Simulation summary

ωB97M-V//ωB97X-D3(BJ) run on breakup of the free negative ion InBr2I⁻ into InBrI and Br⁻ fragments (remark: not checked against measurements) finished: 0 K dissociation energy = 2.29 eV
ωB97M-V//ωB97X-D3(BJ) run on the gas-phase dissociation SiHBr2I⁻ → SiBr2I + H⁻ (remark: not checked against measurements) finished: 0 K dissociation energy = 4.08 eV
ωB97M-V//ωB97X-D3(BJ) run on gas-phase dissociation SiEt(OMe)2⁺ → SiEt(OMe) + OCH3⁺ (rearranged) (remark: not checked against measurements) finished: 0 K dissociation energy = 4.61 eV
ωB97M-V//ωB97X-D3(BJ) run on the gas-phase dissociation MoCp(allyl)(CO)2⁻ (rearranged) → MoCp(allyl)(CO)⁻ + CO (remark: not checked against measurements) finished: 0 K dissociation energy = 0.90 eV
ωB97M-V//ωB97X-D3(BJ) run on the gas-phase dissociation CoF4⁻ → CoF3 + F⁻ (remark: not checked against measurements) finished: 0 K dissociation energy = 3.90 eV
ωB97M-V//ωB97X-D3(BJ) run on the gas-phase dissociation SiHFI2⁺ → SiFI2 + H⁺ (remark: not checked against measurements) finished: 0 K dissociation energy = 7.66 eV
ωB97M-V//ωB97X-D3(BJ) run on gas-phase dissociation GeMe2(SiH3)⁻ → GeMe(SiH3) + CH3⁻ (remark: not checked against measurements) finished: 0 K dissociation energy = 3.79 eV
ωB97M-V//ωB97X-D3(BJ) run on the gas-phase dissociation Ru(EtCp)Me⁻ → RuMe⁻ + EtCp (remark: not checked against measurements; a ground state's spin is unsure; spin-contaminated) finished: 0 K dissociation energy = 3.58 eV
ωB97M-V//ωB97X-D3(BJ) run on gas-phase dissociation AlMe(dmae)⁻ → AlMe + dmae⁻, dmae: 2-dimethylaminoethoxo (remark: not checked against measurements) finished: 0 K dissociation energy = 2.60 eV
ωB97M-V//ωB97X-D3(BJ) run on gas-phase dissociation Al(iPr)3⁺ → Al(iPr)2⁺ + iPr (remark: not checked against measurements) finished: 0 K dissociation energy = 1.24 eV
ωB97M-V//ωB97X-D3(BJ) run on gas-phase dissociation Ir(OMe)3⁻ → Ir(OMe)2⁻ + OCH3 (remark: not checked against measurements) finished: 0 K dissociation energy = 2.26 eV
ωB97M-V//ωB97X-D3(BJ) run on the gas-phase dissociation MeOCH2CH2OMe⁺ → CH3OCH2CH2O⁺ (as loosely held pieces) + CH3, parent molecule: 1,2-dimethoxyethane (remark: not checked against measurements) finished: 0 K dissociation energy = 0.27 eV
ωB97M-V//ωB97X-D3(BJ) run on gas-phase C2H4 elimination from Rh(C2H4)⁺ leaving bare Rh⁺ (remark: not checked against measurements; an atom's spin-orbit lowering may be too small) finished: 0 K dissociation energy = 1.91 eV
ωB97M-V//ωB97X-D3(BJ) run on gas-phase dissociation TiPhCl3⁻ → TiPhCl2 + Cl⁻ (remark: not checked against measurements) finished: 0 K dissociation energy = 3.05 eV
ωB97M-V//ωB97X-D3(BJ) run on gas-phase dissociation SnCl2(NMe3)⁻ (in loosely held pieces) → SnCl(NMe3) + Cl⁻ (remark: not checked against measurements) finished: 0 K dissociation energy = 1.27 eV
ωB97M-V//ωB97X-D3(BJ) run on gas-phase unimolecular decomposition of the TiCl(NH3) cation to the TiCl cation and neutral NH3 (remark: not checked against measurements) finished: 0 K dissociation energy = 2.21 eV